Mo(321) with adsorbed BHBr
functional: rev-vdW-DF2
remark: some starts fell apart, so it may be short-lived
net atoms-in-molecules (AIM) charge of the adsorbate: -0.82 e
ΔΦ<sub>ads</sub> at an area of 1.11 nm² per adsorbate: -0.07 eV
harmonic ν<sub>max</sub> of the adsorbate: 2065 cm-1

H<sub>2</sub>O/fluorinated m-ZrO<sub>2</sub>(-111) (18.0 F nm⁻²), molecular adsorbate, areal density 0.75 nm⁻²
functional: r²SCAN+rVV10
remark: the surface is metastable, as it has a lower form; a bond of the surface opens
net QTAIM charge of the adsorbate: 0.07 e
adsorption-induced vacuum level shift: -0.34 eV

CO on α-cristobalite SiO<sub>2</sub>(101) with 4.9 single silanols per nm², molecular adsorbate, areal density 0.61 nm⁻²
functional: r²SCAN+rVV10
net QTAIM charge of the adsorbate: 0.01 e
adsorption-induced vacuum level shift: -0.14 eV

butane adsorbed on bare Cu(111), coverage 1.14 per nm², intact
functional: r²SCAN+rVV10
net QTAIM charge of the adsorbate: -0.05 e
Φ(with adsorbate) − Φ(without adsorbate): -0.52 eV

W(110) with adsorbed CH<sub>2</sub>CHCHC
functional: rev-vdW-DF2
net atoms-in-molecules (AIM) charge of the adsorbate: -1.67 e
ΔΦ<sub>ads</sub> at an area of 1.14 nm² per adsorbate: -0.51 eV
harmonic ν<sub>max</sub> of the adsorbate: 3043 cm-1

adsorbed Ti(NH<sub>2</sub>) on N/Ti-terminated TiN(100)
functional: rev-vdW-DF2
net atoms-in-molecules (AIM) charge of the adsorbate: 0.24 e
ΔΦ<sub>ads</sub> at an area of 1.07 nm² per adsorbate: -0.12 eV
harmonic ν<sub>max</sub> of the adsorbate: 3415 cm-1

adsorbed SiH<sub>3</sub> on the Si-terminated (111) surface of C54-phase TiSi<sub>2</sub> at a CH<sub>3</sub>CH(CH<sub>3</sub>)O precoverage of 4.4 nm⁻², 1.36 nm² surface supercell
functional: rev-vdW-DF2
remark: the surface itself rearranges; an adsorbed state may be short-lived; the layer has a lower arrangement that the search missed; the search may have missed a lower arrangement of the layer
net atoms-in-molecules (AIM) charge of the adsorbate: -0.23 e
change in surface work function after adsorption: 0.25 eV
harmonic ν<sub>max</sub> of the adsorbate: 2276 cm-1

HF adsorbed on bare monoclinic WO3(001), coverage 0.92 per nm², intact
functional: r²SCAN+rVV10
net QTAIM charge of the adsorbate: -0.01 e
adsorption-induced vacuum level shift: -0.01 eV

adsorbed CH<sub>3</sub>CH<sub>2</sub>O on Ir(111) with preadsorbed F at 11.6 atoms/nm², 1.03 nm² surface supercell
functional: rev-vdW-DF2
net atoms-in-molecules (AIM) charge of the adsorbate: -0.19 e
change in surface work function after adsorption: -0.98 eV
harmonic ν<sub>max</sub> of the adsorbate: 3035 cm-1

adsorbed CH<sub>3</sub>CH(CH)NCH on Al/Co-terminated CoAl(110)
functional: rev-vdW-DF2
net atoms-in-molecules (AIM) charge of the adsorbate: -1.63 e
ΔΦ<sub>ads</sub> at an area of 0.91 nm² per adsorbate: -0.74 eV
harmonic ν<sub>max</sub> of the adsorbate: 3021 cm-1

CoCp(CO)2 adsorbed on bare Ru(0001), coverage 0.99 per nm², intact
functional: r²SCAN+rVV10
remark: at best metastable, as a reacted form is lower in r2SCAN+rVV10
net QTAIM charge of the adsorbate: -0.98 e
Φ(with adsorbate) − Φ(without adsorbate): -0.89 eV

Co(EtCp) adsorbed on Si-terminated CoSi2(111) precovered with 16.1 Si per nm², 1.49 nm² surface supercell
functional: rev-vdW-DF2
net atoms-in-molecules (AIM) charge of the adsorbate: -0.04 e
change in surface work function after adsorption: -0.93 eV
harmonic ν<sub>max</sub> of the adsorbate: 3139 cm-1

adsorbed RhCl(CO)<sub>2</sub> on Rh(111) with preadsorbed H at 6.0 atoms/nm², 1.01 nm² surface supercell
functional: rev-vdW-DF2
net atoms-in-molecules (AIM) charge of the adsorbate: -0.49 e
change in surface work function after adsorption: 0.25 eV
harmonic ν<sub>max</sub> of the adsorbate: 1825 cm-1

MgCp2 adsorbed on 4H-SiC(0001), with one OH on each top Si atom, molecular adsorbate, areal density 1.02 nm⁻²
functional: r²SCAN+rVV10
remark: an idealized termination
net QTAIM charge of the adsorbate: 0.01 e
adsorption-induced vacuum level shift: -0.07 eV

TMSDMA on the clean Al(111) surface, molecular adsorbate, areal density 0.91 nm⁻²
functional: r²SCAN+rVV10
remark: some Bader basins are ill defined
net QTAIM charge of the adsorbate: -0.15 e

ZnMe2 adsorbed on bare NiAl(110), molecular adsorbate, areal density 1.08 nm⁻²
functional: r²SCAN+rVV10
remark: at best metastable, as a reacted form is lower in r2SCAN+rVV10
net QTAIM charge of the adsorbate: -0.23 e
Φ(with adsorbate) − Φ(without adsorbate): -0.19 eV